First-principles data

Task: estimate the PBEsol result for TiO2 in P63/mmc, #194.
Answer: calculated band gap 3.30 eV
Measurements on TiO2 (anatase, I41/amd) find a band gap of 3.21 eV.